First-principles data

crystal; symmetry; case; functional; remark; result
bare AlN(10-10); -; "C atom (bonded to 3 H and C; one of 2 alike) of intact adsorbed iPrOH, coverage 1.08 per nm²"; r²SCAN ΔSCF on r²SCAN+rVV10 geometries; "its lab check passed, but had no case like this; at best metastable, as a reacted form is lower"; C 1s core ionization energy (relative to the vacuum level of the surface with no adsorbate, calibrated using one experimental peak) 290.57 eV
trigonal Al3Cu2; P-3m1; Cu-rich by 0.2 at.%; r²SCAN + dilute-defect thermodynamics; "this method missed its lab check on diffusion in compounds; a lower path may exist"; "in-plane (⟂ c) effective diffusion activation energy at 300 °C, Cu vacancy mechanism, including formation and migration terms 2.18 eV; apparent basal-plane diffusion activation energy at 300 °C, Al antisite–vacancy complex mechanism, formation plus migration 2.88 eV; apparent basal-plane diffusion activation energy at 300 °C, Cu antisite–vacancy complex mechanism, formation plus migration 1.40 eV; effective Ea of diffusion by the divacancy mechanism at 300 °C, basal plane, sum of formation and migration energies 1.53 eV"
SiF2I2 adsorbed on Si-terminated Mo3Si(110); -; -; optB88-vdW//rev-vdW-DF2; "the same calculation in rev-vdW-DF2 missed its lab check; some starts fell apart, so it may be short-lived"; "adsorption energy, with more negative values meaning stronger binding -1.73 eV; ΔE_form (ref. HF(g), SiH4(g), HI(g), H2(g)) -5.62 eV"
dissociative ionization of gaseous Rh(OH)3 to Rh(OH)2⁺ + OH + 2e⁻ by electron impact; -; -; B2GP-PLYP-D3(BJ)//ωB97X-D3(BJ); "not checked against measurements; a ground state's spin is unsure"; thermodynamic threshold (T = 0 K) 11.88 eV
[Pd(H2O)4]^2+ + C3H4N2 <=> [Pd(C3H4N2)(H2O)3]^2+ + H2O (aqueous); -; ligand, in any protonation state: imidazole; LC-ωPBE-D3(BJ)/SMD//B3LYP-D4 with no outer waters; "the same calculation in ωB97M-V/SMD missed its lab check; the method's mean absolute error on like measurements is 8.8 log units"; log10 of the complex formation constant at 25 °C 14.7
gas-phase oxidative addition MoHCp(CO)2 + SiH4 → MoH2(SiH3)Cp(CO)2; -; -; ωB97X-D3(BJ); the bond is only partly broken in the product; q(Mo) (Hirshfeld, product) 0.29 e
gas-phase dissociative ionization e⁻ + InH(NMe3) → InH⁺ + NMe3 + 2 e⁻; -; -; ωB97M-V//ωB97X-D3(BJ); not checked against measurements; thermodynamic threshold (T = 0 K) 8.54 eV
dissociation of SiCl3(SH)⁻ into SiCl2(SH) and Cl⁻ in the gas phase; -; -; ωB97M-V//ωB97X-D3(BJ); not checked against measurements; dissociation energy at 0 K 1.73 eV
SiH2F2 adsorbed on Co/Si-terminated CoSi(100); -; -; optB88-vdW//rev-vdW-DF2; "the same calculation in rev-vdW-DF2 missed its lab check on binding energies; some starts fell apart, so it may be short-lived"; "harmonic Gibbs free energy of adsorption at 10 Pa and 200 °C 0.04 eV; harmonic Gibbs free energy of adsorption at 10 Pa and 300 °C 0.28 eV; harmonic Gibbs free energy of adsorption at 10 Pa and 400 °C 0.52 eV"
thermal ALD of ruthenium on Ru(0001) with [RuCl2(CO)3]2 as the precursor and HCOOH as the co-reactant; -; doses: 10 Pa for 2 s then 100 Pa for 10 s, with 5 s purges; a mean-field microkinetic model on r²SCAN+rVV10//rev-vdW-DF2 (worse than guessing on published processes); "this model missed its lab check; the model has no sink for the precursor's carbon, so any that stays limits growth"; T_min of the ALD window (scan range 50–400 °C) 275 °C
hexagonal Pb3Ca5; P6_3/mcm; structure optimized with r2SCAN; DFT-HSE06; -; Fermi velocity averaged over the Fermi surface 3.23 ×10⁵ m/s
gaseous PH2(tBu); -; name: (tert-butyl)phosphine; PBE0-D3(BJ)//ωB97X-D3(BJ); -; vertical ionization energy 9.05 eV
amorphous In-Ga-Zn oxide (In:Ga:Zn = 4:1:1); -; "O atom (bonded to 4 In; 2.90 Å from the defect) at an O vacancy holding two H (charge +2; as one H on metal and a hydroxyl; the missing O was bonded to 3 In and 1 Zn; nearest metals Zn at 1.9 Å, In at 2.1 Å, In at 2.2 Å, In at 2.4 Å and In at 3.6 Å)"; HSE06 on r²SCAN geometries; "such values missed their lab check; a learned potential made the glass"; ¹⁷O NMR quadrupolar coupling parameter C_Q 1.45 MHz
oxygen vacancy in amorphous In–Ga–Zn–O (In:Ga:Zn = 1:3:6); -; sample #7, 154 atoms; HSE06 + transition-state theory with r²SCAN prefactors; "a learned potential made the glass; not checked against measurements"; "log₁₀(D / cm² s⁻¹) at 100 °C for EF = E_CBM, including trapping at q = 0 -32.6; log₁₀(D / cm² s⁻¹) at 200 °C for EF = E_CBM, including trapping at q = 0 -26.1; log₁₀(D / cm² s⁻¹) at 300 °C for EF = E_CBM, including trapping at q = 0 -21.9; log₁₀(D / cm² s⁻¹) at 400 °C for EF = E_CBM, including trapping at q = 0 -18.9"
gas-phase reaction BMe2(iPr) → BHMe2 + propene; -; -; PBE0-D3(BJ); not checked against measurements; "298 K reaction enthalpy 131.6 kJ/mol; reaction entropy at 298 K and 1 bar 166 J/(mol K)"
gas-phase dissociation Mo(NtBu)2Cl2 → Mo(NtBu)Cl2 + NtBu; -; -; PBE0-D3(BJ)//ωB97X-D3(BJ); "not checked against measurements; the double hybrid and the other functionals disagree"; BDE(0 K) 4.29 eV
Mo (110), bare; -; "reaction hexyne → C6H9* + H* (by C-H scission; hexyne = 3-hexyne), 1.12 nm² periodic slab model"; r²SCAN+rVV10; -; "qB(reacting Mo, TS) from Bader charge analysis 0.43 e; qB(reacting C, TS) from Bader charge analysis -0.07 e; qB(reacting H, TS) from Bader charge analysis -0.22 e"
P42/nmc tetragonal Hf0.5Zr0.5O2:(V,N), V on 6.25% of cation sites, N on 3.12% of anion sites; -; fully relaxed Hf15Zr15V2O62N2 supercell, one special quasi-random structure; DFT-r2SCAN; "not checked against measurements; the tetragonal cell is distorted, and is tetragonal only on average; the atoms moved further after the cell was relaxed, which leaves some stress"; "shortest edge length of the pseudo-cubic unit cell 5.066 Å; median of the three pseudocubic lattice parameters 5.074 Å; largest pseudocubic lattice parameter 5.232 Å"
WOF4 + Al → WOF3 + AlF reaction with all species adsorbed on W(110); -; -; r²SCAN+rVV10//rev-vdW-DF2; "the same calculation in rev-vdW-DF2 missed its lab check; the path may rise further; only an estimate, as no saddle converged"; ETS − EIS, with the reactants adsorbed separately as the initial state 0.05 eV
O2 adsorbed on Rh(111) with an O precoverage of 6.0 nm⁻²; -; periodic surface cell of 1.01 square nanometres; rev-vdW-DF2; -; "d(O_ads–Rh_surf), shortest 1.98 Å; length of the O–O bond in the adsorbed state 1.39 Å"
Sc(C2H5)I2 on Al/Sc-terminated Al3Sc(111); -; -; optB88-vdW//rev-vdW-DF2; the same calculation in rev-vdW-DF2 missed its lab check; ΔE_form (ref. Sc(s), CH4(g), HI(g), H2(g)) -4.50 eV
organosilicate glass (SiCOH) with CH3/Si = 2/3 (Si27C18O45H54 model); -; reaction Si-O + HBr → Si-Br + H-O of one molecule with one Si-O bond, for one reaction site picked to give a low-energy product, where O joining 2 Si at 134° is displaced from Si bonded to 3 O and 1 C, breaking a 1.64 Å bond; transition-state theory on r²SCAN+rVV10; "not checked against measurements; the glass is a bond-switching model; rough, as the saddle's unstable mode wasn't resolved; no tunnelling or back reaction"; "log₁₀(k0/s⁻¹) at 25 °C, with the zero-point term absorbed into the prefactor k0 10.8; log₁₀ k (k in s⁻¹, from the reactant complex, 400 °C) 1.5; log10 per-bond rate (s⁻¹, equilibrated with 1 bar of gas, 400 °C) -4.6; log₁₀(k0/s⁻¹) at 400 °C, with the zero-point term absorbed into the prefactor k0 11.4; log₁₀ k (k in s⁻¹, from the reactant complex, 900 °C) 5.9; log10 per-bond rate (s⁻¹, equilibrated with 1 bar of gas, 900 °C) -0.4"
SiMe3(NMe2) adsorbed on hydroxylated wurtzite ZnO(10-10), with 3.0 terminal OH, 3.0 bridging OH and 3.0 H2O per nm²; -; undissociated, 0.75 molecules/nm²; RPBE-D3//r²SCAN+rVV10; not checked against measurements; Ead (negative values indicate attraction to the surface) -0.74 eV
LaF3(0001) surface; -; reaction La* + 3 F* + H2O(g) → La vacancy + LaF2(OH)(g) + HF(g) at a top La atom (originally bonded to 9 F), in-plane supercell area: 1.33 nm2; ωB97M-V//r²SCAN+rVV10; r2SCAN+rVV10 missed its lab check on which materials etch; energy of the overall reaction per atom removed 7.18 eV